crystal, symmetry, system, functional, metastable acceptor level (0/-) above E_v [eV], metastable acceptor level (0/-) below E_c [eV], metastable double acceptor level (-/2-) above E_v [eV], metastable double acceptor level (-/2-) below E_c [eV]
monoclinic HfO2, P21/c, N on O's site next to Y on Hf's site, DFT-HSE06, 2.06, 3.63, 2.00, 3.69